DFT results

compound, space group, method, magnetization M [Bohr magnetons per atom]
V₃NiB₅, "Cmcm, orthorhombic", GGA-PBEsol, 0.00